Computed values

formula & space group & system & method & result \\
\hline
Ac2Te3S2 & #5 & (20-1) facet & r²SCAN & surface energy 0.31 J m-2 \\
BiScCl6 & C2 & - & r²SCAN & bulk modulus 10 GPa \\